{"formula": "amorphous InGaZnO4 of low density (5.53 g/cm³)", "case": "In atom (neighbours O at 2.06, 2.06, 2.11, 2.13 and 2.23 Å; H at 2.11 Å; nearest metal Zn at 3.11 Å; 2.11 Å from the defect) at interstitial H (charge 0; as H on metal; nearest metals In at 2.1 Å, In at 2.7 Å, In at 2.8 Å, Zn at 3.0 Å and In at 3.4 Å)", "xc": "LAK on r2SCAN geometries", "remark": "a learned potential made the glass; the isotropic part lacks core polarization; this form is never the stable one in HSE06", "isotropic ¹¹⁵In hyperfine coupling [MHz]": -247, "principal ¹¹⁵In hyperfine value (smallest in size) [MHz]": -226, "principal ¹¹⁵In hyperfine value (middle in size) [MHz]": -254, "principal ¹¹⁵In hyperfine value (largest in size) [MHz]": -260}